hexagonal Ti(0001) on monoclinic BiVO4(110) was studied in r2SCAN+rVV10 with HSE06 band edges (remark: this method failed a lab check: a barrier's change between two metals on one substrate), where its barrier height Φ_Bn equals 0.213 eV and its barrier height Φ_Bp equals 2.93 eV. the MoSi2–CdS(000-1) interface was studied in r2SCAN with HSE06 band edges (remark: this method failed a lab check: a barrier's change between two contacts on one III–V crystal; this method failed a lab check: a barrier's change between two nitrides or other such compounds on Si or Ge), where its barrier height Φ_Bn equals 0.000285 eV and its barrier height Φ_Bp equals 2.16 eV. Im-3m Ta(110) on R-3m La2GeI2(0001) was studied in r2SCAN+rVV10 with HSE06 band edges (remark: this method failed a lab check: a barrier's change between two metals on one substrate), where its barrier height Φ_Bn equals -0.0768 eV and its barrier height Φ_Bp equals 0.712 eV. K(110) on BaF2(111) (fluorite structure) was studied in r2SCAN+rVV10 with HSE06 band edges, where its barrier height Φ_Bn equals 1.36 eV. Within r2SCAN+rVV10 with HSE06 band edges, hexagonal TaB2(10-11) on cubic CdSe(110) (remark: this method failed a lab check: a barrier's change between two metals on one substrate) is found to have a barrier height Φ_Bn of -0.332 eV and a barrier height Φ_Bp of 1.72 eV. Within r2SCAN+rVV10 with HSE06 band edges, C15 ScNi2(111) on tetragonal AgAlSe2(110) (remark: this method failed a lab check: a barrier's change between two metals on one substrate) is found to have a barrier height Φ_Bn of 0.305 eV and a barrier height Φ_Bp of 2.01 eV. Within r2SCAN+rVV10 with HSE06 band edges, ML MoSSe (Se side down) supported on TaN(100) (remark: this method failed a lab check: a barrier's change between two contacts, against spectra) is found to have a barrier height Φ_Bn of 0.453 eV and a barrier height Φ_Bp of 1.49 eV. Within r2SCAN+rVV10 with HSE06 band edges, hexagonal Hf3Al3C5(0001) on rhombohedral AlF3(10-11) (remark: this method failed a lab check: a barrier's change between two metals on one substrate) is found to have a barrier height Φ_Bn of 2.95 eV and a barrier height Φ_Bp of 7.80 eV. Within r2SCAN+rVV10 with HSE06 band edges, tetragonal TiAl3(101) on zinc-blende ZnTe(110), lattice match 2 (remark: this method failed a lab check: a barrier's change between two metals on one substrate) is found to have a barrier height Φ_Bn of 0.949 eV and a barrier height Φ_Bp of 1.09 eV. monolayer PdSe2 on V(110) was studied in r2SCAN+rVV10 with HSE06 band edges (remark: the sheet didn't stay whole; this method failed a lab check: a barrier's change between two contacts, against spectra), where its barrier height Φ_Bn equals 1.10 eV and its barrier height Φ_Bp equals 1.14 eV. Within r2SCAN with hybrid band edges, Zn0.8Si0.2O1.2/GaN (remark: a learned potential made the glass; this method failed a lab check: barrier for electrons) is found to have a ΔE_c (Zn0.8Si0.2O1.2 relative to GaN) of 0.420 eV. Ru(0001) in contact with HfO2(−111) (baddeleyite structure) was studied in r2SCAN+rVV10 with HSE06 band edges, where its barrier height Φ_Bn equals 2.29 eV. Within r2SCAN+rVV10 with HSE06 band edges, cubic YB12(111) on X1-La2SiO5(010) (remark: this method failed a lab check: a barrier's change between two metals on one substrate) is found to have a barrier height Φ_Bn of 3.88 eV and a barrier height Φ_Bp of 2.36 eV. fcc Cu(110) on rhombohedral BaTiO3(11-20) was studied in r2SCAN+rVV10 with HSE06 band edges (remark: this method failed a lab check: a barrier's change between two metals on one substrate), where its barrier height Φ_Bn equals 0.211 eV and its barrier height Φ_Bp equals 3.46 eV. Heusler Co2MnGe(100) on tetragonal PbClF(001) was studied in r2SCAN+rVV10 with HSE06 band edges (remark: this method failed a lab check: a barrier's change between two metals on one substrate), where its barrier height Φ_Bn equals 0.376 eV and its barrier height Φ_Bp equals 3.91 eV. hexagonal TaB2(10-12) on cubic ScN(100) was studied in r2SCAN+rVV10 with HSE06 band edges (remark: this method failed a lab check: a barrier's change between two metals on one substrate), where its barrier height Φ_Bn equals 0.109 eV and its barrier height Φ_Bp equals 0.814 eV. the Nb–InP(001) interface was studied in r2SCAN with HSE06 band edges (remark: this method failed a lab check: a barrier's change between two contacts on one III–V crystal; this method failed a lab check: a barrier's change between two nitrides or other such compounds on Si or Ge), where its barrier height Φ_Bn equals 0.343 eV and its barrier height Φ_Bp equals 0.993 eV. ZrSi2-type HfGe2(001) on α-BiNbO4(010) was studied in r2SCAN+rVV10 with HSE06 band edges (remark: this method failed a lab check: a barrier's change between two metals on one substrate), where its barrier height Φ_Bn equals 1.69 eV and its barrier height Φ_Bp equals 2.45 eV. fcc Au(111) on orthorhombic Rb2S3(110) was studied in r2SCAN+rVV10 with HSE06 band edges (remark: this method failed a lab check: a barrier's change between two metals on one substrate), where its barrier height Φ_Bn equals 1.61 eV and its barrier height Φ_Bp equals 0.783 eV. CrB-type NiB(111) on cubic AlP(110) was studied in r2SCAN+rVV10 with HSE06 band edges (remark: this method failed a lab check: a barrier's change between two metals on one substrate), where its barrier height Φ_Bn equals 0.570 eV and its barrier height Φ_Bp equals 1.69 eV. fcc Au(111) on tetragonal CuInS2(101) was studied in r2SCAN+rVV10 with HSE06 band edges (remark: this method failed a lab check: a barrier's change between two metals on one substrate), where its barrier height Φ_Bn equals 0.544 eV and its barrier height Φ_Bp equals 0.644 eV. When Au on CuInS2 (chalcopyrite) is measured, the Schottky barrier for electrons is 0.83 eV (effective barrier height, C/V). tetragonal Ni3P(110) on monoclinic AlNbO4(110) was studied in r2SCAN+rVV10 with HSE06 band edges (remark: this method failed a lab check: a barrier's change between two metals on one substrate), where its barrier height Φ_Bn equals 1.61 eV and its barrier height Φ_Bp equals 3.50 eV. bcc Ta(100) on orthorhombic SrCO3(101) was studied in r2SCAN+rVV10 with HSE06 band edges (remark: this method failed a lab check: a barrier's change between two metals on one substrate), where its barrier height Φ_Bn equals 1.54 eV and its barrier height Φ_Bp equals 4.86 eV. Within r2SCAN+rVV10 with HSE06 band edges, P63/mmc Pr(0001) on R-3m Ba3V2O8(0001) (remark: this method failed a lab check: a barrier's change between two metals on one substrate; 4f levels left out) is found to have a barrier height Φ_Bn of 0.485 eV and a barrier height Φ_Bp of 4.86 eV. Al0.9Y0.1O1.5/GaN was studied in r2SCAN with hybrid band edges (remark: a learned potential made the glass; this method failed a lab check: barrier for electrons), where its ΔE_c (Al0.9Y0.1O1.5 relative to GaN) equals 2.45 eV. Within r2SCAN with HSE06 band edges, the Y–AlP(001) interface (remark: this method failed a lab check: a barrier's change between two contacts on one III–V crystal; this method failed a lab check: a barrier's change between two nitrides or other such compounds on Si or Ge) is found to have a barrier height Φ_Bn of 0.0900 eV and a barrier height Φ_Bp of 2.17 eV. Within r2SCAN+rVV10 with HSE06 band edges, I4/mmm Pt2Si(100) on R-3m Ba3V2O8(0001), fit 4 (remark: this method failed a lab check: a barrier's change between two metals on one substrate) is found to have a barrier height Φ_Bn of 3.87 eV and a barrier height Φ_Bp of 1.47 eV. tetragonal Zr2Si(211) on hexagonal CdSe(10-10) was studied in r2SCAN+rVV10 with HSE06 band edges (remark: this method failed a lab check: a barrier's change between two metals on one substrate), where its barrier height Φ_Bn equals -0.307 eV and its barrier height Φ_Bp equals 1.76 eV. AlB2-type YSi2(10-11) on orthorhombic Na2PtO2(001) was studied in r2SCAN+rVV10 with HSE06 band edges (remark: this method failed a lab check: a barrier's change between two metals on one substrate), where its barrier height Φ_Bn equals 1.41 eV and its barrier height Φ_Bp equals 1.77 eV. tetragonal MoSi2(001) on tetragonal Cu2ZnSiTe4(001) was studied in r2SCAN+rVV10 with HSE06 band edges (remark: this method failed a lab check: a barrier's change between two metals on one substrate), where its barrier height Φ_Bn equals 0.402 eV and its barrier height Φ_Bp equals 0.476 eV. the Mo–GaP(001) interface was studied in r2SCAN with HSE06 band edges (remark: this method failed a lab check: a barrier's change between two contacts on one III–V crystal; this method failed a lab check: a barrier's change between two nitrides or other such compounds on Si or Ge), where its barrier height Φ_Bn equals 1.22 eV and its barrier height Φ_Bp equals 1.01 eV. In experiments on Mo on GaP, the Schottky barrier for electrons is 1.13 eV (300 K, n-type; average where reported values spread). Im-3m Ta(110) on P212121 BaGeO3(001), fit 2 was studied in r2SCAN+rVV10 with HSE06 band edges (remark: this method failed a lab check: a barrier's change between two metals on one substrate), where its barrier height Φ_Bn equals 0.300 eV and its barrier height Φ_Bp equals 5.21 eV.